AuCrSnSe3 in Cmcm, No. 63
functional: r2SCAN with spin–orbit coupling
magnetic anisotropy constant: 0.11 MJ/m³
magnetic anisotropy energy: 0.098 meV per magnetic atom
magnetic anisotropy field: 1.1 T
magnetic hardness parameter: 1.49
bound on the energy product: 13 kJ/m³
spin magnetisation: 0.25 T

Li3Al2CrO6 in C2/m, No. 12
functional: r2SCAN with spin–orbit coupling
magnetic anisotropy constant: 0.084 MJ/m³
magnetic anisotropy energy: 0.052 meV per magnetic atom